Compound & Symmetry & Case & Theory & Calculated smallest direct gap [eV] & Median energy of the optical transitions [eV] \\
\hline
SrO2 & Pnma & -0.8% biaxial strain in the (001) plane & HSE06 & 4.745 & 11.62 \\